Computed values

We ran optB88-vdW on trigonal Ag1 Bi2 Pt1(10-10) (space group P-3m1) (7.7 Å thick film) (remark: doubtful) and found that its work function Φ is 4.3 eV.
When the (11-20) surface of PdAu3In3Sn3 (space group P3m1) (8.9 Å film) is calculated with r2SCAN, the work function Φ is 4.4 eV.
We ran vdW-DF-cx on cubic Ba1 Zn1(1 1 0) (space group Pm-3m) (5.6 Å thick film) and found that its work function Φ is 0.8 eV.
When cubic Au1 Bi1(1 1 0) (space group Fm-3m) (10.3 Å thick film) is calculated with r2SCAN+SOC, the work function Φ is 4.4 eV.
When the (11-20) surface of Zr4Sn2CN (space group P-3m1) (8.3 Å film) is calculated with LDA, the work function Φ is 3.7 eV.
When hexagonal Nb1 V2(10-10) (space group P6_3/mmc) (4.4 Å thick film) is calculated with HSE12s, the work function Φ is 4.0 eV.
When tetragonal Ca1 Pt3 Sc2(1 0 1) (space group P4/mmm) (12.4 Å thick film) is calculated with LDA, the work function Φ is 3.2 eV.
When orthorhombic B1 Fe1 Ir1(1 0 0) (space group Fdd2) (8.4 Å thick film) is calculated with r2SCAN+rVV10, the work function Φ is 4.9 eV.
When orthorhombic Mo6 Nb1 Ta1 Ti1(0 1 0) (space group Fmm2) (13.3 Å thick film) is calculated with PBEsol, the work function Φ is 4.7 eV.
We ran PBEsol on tetragonal Ge2 Ti3(1 0 0) (space group P4/mbm) (13.5 Å thick film) and found that its work function Φ is 4.0 eV.
When orthorhombic Ir5 Rh1(1 1 0) (space group Amm2) (3.5 Å thick film) is calculated with PBEsol, the work function Φ is 5.1 eV.
When the (001) surface of FeCu8 (space group I4/mmm) (7.1 Å film) is calculated with PBEsol (remark: not the ground state), the work function Φ is 4.7 eV.
When a (001) thin film of Al4 Ni1 Sc2 Si2 (~9 Å thick, indexed on the ordered crystal's axes, outermost Sc replaced by Mg) is calculated with r2SCAN (remark: doubtful), the work function Φ is 3.1 eV.
When tetragonal O2 Sc2 Sn1(1 0 0) (space group I4/mmm) (3.6 Å thick film) is calculated with r2SCAN (remark: doubtful), the work function Φ is 4.7 eV.
We ran SOGGA on tetragonal Cu1 Mo1 Ti6(1 0 0) (space group I4/mmm) (10.7 Å thick film) and found that its work function Φ is 4.1 eV.
When the S_Te^{0} defect (next to 2 Nb and 1 W) in a sheet of Nb1 S2 Te2 W1 (36-atom supercell) is calculated with r2SCAN+SOC (remark: doubtful), the work function Φ is 5.1 eV.
We ran PBEsol on rhombohedral N3 Y4(11-20) (space group R-3m) (3.5 Å thick film) and found that its work function Φ is 2.8 eV.
When tetragonal Ru3 W1(1 0 0) (space group I4/mmm) (7.6 Å thick film) is calculated with optB88-vdW, the work function Φ is 4.9 eV.
We ran rVV10 on an ultrathin sheet of monoclinic Hf2 Nb1 S8 Sn1 (space group P2/m) (2-layer-thick film) and found that its work function Φ is 5.7 eV.
When epsilon-FeSi-type NiSi(0 0 1) (6.7 Å thick film) is calculated with r2SCAN, the work function Φ is 4.7 eV. Experimentally, NiSi (Pnma) has a work function of 4.82 eV.
When trigonal Hf1 N2 Ti1(10-10) (space group P-3m1) (6.2 Å thick film) is calculated with LDA, the work function Φ is 3.9 eV.
We ran PBEsol on the P_Se defect (3-fold site) in a sheet of Pt1 S2 Se4 Ta2 (8.33% P doping) (remark: doubtful) and found that its work function Φ is 5.3 eV.
We ran r2SCAN on tetragonal Au1 Cu1 Ge2 Sr1(1 0 0) (space group I-4m2) (6.5 Å thick film) and found that its work function Φ is 3.9 eV.
We ran PBEsol on the (11-20) surface of Ti6GaN (space group R-3) (11.5 Å film) and found that its work function Φ is 3.7 eV.
We ran PBEsol on tetragonal Cd1 Zr1(1 0 0) (space group P4/nmm) (9.2 Å thick film) and found that its work function Φ is 3.6 eV.
When tetragonal Mg1 Pt2 Ta1(1 1 0) (space group P4/mmm) (12.1 Å thick film) is calculated with MS1, the work function Φ is 4.5 eV.
We ran r2SCAN+SOC on tetragonal Ga1 Hf4 Zn1(1 0 1) (space group P4/mcc) (8.1 Å thick film) and found that its work function Φ is 3.7 eV.
We ran r2SCAN-L on monoclinic Al2 Mg7 Zn2(0 1 0) (space group C2/m) (8.2 Å thick film) and found that its work function Φ is 3.5 eV.
We ran rMS-RPBEl on a (001) thin film of Sb2 Sc1 Y1 (~8 Å thick ({110} of the parent cubic lattice), outermost Sb replaced by Bi) and found that its work function Φ is 3.8 eV.
When tetragonal Co2 Cu1 Ni1(1 0 0) (space group I-4m2) (3.5 Å thick film) is calculated with PBEsol, the work function Φ is 4.9 eV.
We ran LDA on orthorhombic Au2 Sc1 Si1(1 1 0) (space group Cmcm) (11.1 Å thick film) and found that its work function Φ is 5.0 eV.
We ran r2SCAN on orthorhombic Bi1 Sc5(1 0 0) (space group Cmmm) (4.5 Å thick film) and found that its work function Φ is 3.3 eV.